Simulation summary

## CoNb (P4/mmm)
DFT (r2SCAN) results
density of states N(E) averaged over approximately EF ± 0.4 eV: 1.054 states/eV per atom
maximum phonon frequency at Γ (simulation cell): 276.8 cm⁻¹